DFT results

compound & case & theory & remark & binding energy of the F 1s photoemission line (zero at the Fermi level, calibrated using one measured line) [eV] \\
\hline
bare W(110) & F atom (bonded to W, and to W of the surface; one of 3 alike) of intact adsorbed WF6, coverage 0.88 per nm² & RPBE ΔSCF on r²SCAN+rVV10 geometries & its lab check passed, but had no case like this; at best metastable, as a reacted form is lower & 684.86 \\